We ran r2SCAN+U on strontium yttrium iron oxide (Sr2YFeO6) (space group #14) and found that its rigidity modulus is 65 GPa and its Young's modulus (Y) is 170 GPa.
When bismuth cobalt manganese oxide (Bi2CoMnO6) (space group #146) is calculated with r2SCAN+U, the rigidity modulus is 51 GPa and the Young's modulus (Y) is 134 GPa.
We ran r2SCAN on AlBO3 (space group #182) and found that its rigidity modulus is 143 GPa and its Young's modulus (Y) is 351 GPa.
We ran r2SCAN on GeO (space group #146) and found that its rigidity modulus is 27 GPa and its Young's modulus (Y) is 67 GPa.
We ran r2SCAN on Ni3In2SbO8 (space group #166) and found that its rigidity modulus is 44 GPa and its Young's modulus (Y) is 120 GPa.
We ran r2SCAN on NaCdSb (space group Pbca) and found that its rigidity modulus is 20 GPa and its Young's modulus (Y) is 51 GPa.
When LaZn3Si (space group I4mm) is calculated with r2SCAN, the rigidity modulus is 57 GPa and the Young's modulus (Y) is 140 GPa.
We ran r2SCAN on N-phase NaNbO3 and found that its rigidity modulus is 53 GPa and its Young's modulus (Y) is 138 GPa.
We ran r2SCAN on intermetallic Mg2PdAg (space group #225) and found that its rigidity modulus is 33 GPa and its Young's modulus (Y) is 88 GPa.
When potassium barium vanadium arsenide (KBa3VAs4) (space group #218) is calculated with r2SCAN, the rigidity modulus is 15 GPa and the Young's modulus (Y) is 40 GPa.
When AgAl2Ge2As5 (space group #5) is calculated with r2SCAN, the rigidity modulus is 37 GPa and the Young's modulus (Y) is 95 GPa.
We ran r2SCAN+rVV10 on Sr3Ge2P2 (space group #11) and found that its rigidity modulus is 18 GPa and its Young's modulus (Y) is 47 GPa.